Within LAK on r2SCAN geometries, arsenic-doped germanium (Fd-3m) with a substitutional dopant concentration of 3.4×10²⁰ cm⁻³ (0.781 at.%) (periodic array of neutral dopants, at the undoped r2SCAN lattice, no spin-orbit coupling, conduction band edge taken at L) (remark: the same calculation in HSE06 missed its lab check) is found to have a calculated Δ(EC − EV) on doping for the host-like band edges of -0.025 eV. Within LAK on r2SCAN+rVV10 geometries, 2H-MoSe2 (P63/mmc) substitutionally doped with niobium to 6.7×10²⁰ cm⁻³ (4.17% of the molybdenum sites) (bulk layered crystal, periodic array of neutral dopants, at the undoped r2SCAN+rVV10 lattice, no spin-orbit coupling) (remark: the same calculation in HSE06 missed its lab check) is found to have a calculated Δ(EC − EV) on doping for the host-like band edges of -0.037 eV. Within HSE06 on r2SCAN geometries, cubic SiC (3C, F-43m) doped with 7.6×10²⁰ cm⁻³ As (1.56% of the C sites) (periodic array of neutral dopants, at the undoped r2SCAN lattice, no spin-orbit coupling) (remark: this method missed its lab check) is found to have a calculated Δ(EC − EV) on doping for the host-like band edges of -0.121 eV. Within HSE06 on r2SCAN geometries, Sn-doped Si3Ge (P-4m2, 6.25% of Ge sites substituted, 7.5×10²⁰ cm⁻³) (ordered alloy, periodic array of neutral dopants, at the undoped r2SCAN lattice, no spin-orbit coupling) (remark: this method missed its lab check) is found to have a calculated Δ(EC − EV) on doping for the host-like band edges of -0.032 eV. Within TASK on r2SCAN geometries, silicon-doped germanium (Fd-3m) with a substitutional dopant concentration of 6.8×10²⁰ cm⁻³ (1.56 at.%) (periodic array of neutral dopants, at the undoped r2SCAN lattice, no spin-orbit coupling, conduction band edge taken at L) (remark: the same calculation in HSE06 missed its lab check; other states lie between the host-like edges; the band edge that is followed isn't the host's outermost in this method) is found to have a calculated Δ(EC − EV) on doping for the host-like band edges of 0.013 eV. Within HSE06 on r2SCAN geometries, SnO2 (P42/mnm) with Ta on 6.25% of the Sn sites (1.7×10²¹ cm⁻³) (periodic array of neutral dopants, at the undoped r2SCAN lattice, no spin-orbit coupling) (remark: this method missed its lab check) is found to have a calculated Δ(EC − EV) on doping for the host-like band edges of 0.029 eV. Within TASK on r2SCAN geometries, Bi-doped SiGe (F-43m, 7.3×10²⁰ cm⁻³, 3.12% of Si sites substituted) (ordered alloy, periodic array of neutral dopants, at the undoped r2SCAN lattice, no spin-orbit coupling) (remark: the same calculation in HSE06 missed its lab check) is found to have a calculated Δ(EC − EV) on doping for the host-like band edges of -0.086 eV. Within LAK on r2SCAN geometries, As-doped Si3Ge (P-4m2, 2.08% of Ge sites substituted, 2.5×10²⁰ cm⁻³) (ordered alloy, periodic array of neutral dopants, at the undoped r2SCAN lattice, no spin-orbit coupling) (remark: the same calculation in HSE06 missed its lab check) is found to have a calculated Δ(EC − EV) on doping for the host-like band edges of -0.043 eV. 4H-SiC (P63mc) doped with germanium to 1.3×10²¹ cm⁻³ (2.78% of the silicon sites) (periodic array of neutral dopants, site beside 4 C (hexagonal), at the undoped r2SCAN lattice, site symmetry 3m, no spin-orbit coupling) was studied in LAK on r2SCAN geometries (remark: the same calculation in HSE06 missed its lab check; another form is close in energy, and other methods may prefer it), where its calculated Δ(EC − EV) on doping for the host-like band edges equals 0.012 eV. Within HSE06 on r2SCAN geometries, heavily lanthanum-doped ZnO (P63mc, 2.78% of the zinc replaced, 1.2×10²¹ dopant atoms/cm³) (periodic array of neutral dopants, at the undoped r2SCAN lattice, no spin-orbit coupling) (remark: this method missed its lab check) is found to have a calculated Δ(EC − EV) on doping for the host-like band edges of -0.061 eV. Within HSE06 on r2SCAN geometries, B-doped InAs (F-43m, 5.6×10²⁰ cm⁻³, 3.12% of In sites substituted) (periodic array of neutral dopants, at the undoped r2SCAN+rVV10 lattice, no spin-orbit coupling) (remark: this method missed its lab check) is found to have a calculated Δ(EC − EV) on doping for the host-like band edges of -0.116 eV. Zn-doped GaAs (F-43m, 6.9×10²⁰ cm⁻³, 3.12% of Ga sites substituted) (periodic array of neutral dopants, at the undoped r2SCAN lattice, no spin-orbit coupling) was studied in TASK on r2SCAN geometries (remark: the same calculation in HSE06 missed its lab check), where its calculated Δ(EC − EV) on doping for the host-like band edges equals -0.026 eV.